crystal  space group  case  method  density of states within about 0.2 eV of the Fermi level [states/eV per atom]
hexagonal LaNiGa  P6_3/mmc, hexagonal  -  LDA  0.987
(110)-oriented tetragonal Ta2AuAl surface  P4mm, tetragonal  10.1 Å slab  HSE06  0.427